Simulation summary

HSE06 run on Ba2Co2OSe2F2 (space group I4/mmm) finished: atomic volume = 19 A^3/atom
PBEsol run on AgTaCl6 (silver tantalum chloride) (space group R-3) finished: lowest Γ-point phonon frequency excluding acoustic modes (imaginary reported as negative) = 46.92 1/cm
r2SCAN run on Sc2Zr2CoNiZn2 (space group I4mm), P = 4 GPa (remark: doubtful: the average over energy may be far from the value at the Fermi level itself, and can even change the other way) finished: N(E) within ~0.2 eV of EF = 0.756 states/eV per atom
vdW-DF3-opt1 run on Pd-In compound Pd5In (space group P-62m) finished: formation energy per atom = -0.3 eV/atom